Simulation summary

1. V6MgO7 [R3m, no. 160]: r²SCAN+U volume 10.0 Å3/atom
2. VCs2Br6 [I4/mmm, no. 139]: r²SCAN+U formation enthalpy -1.44 eV/atom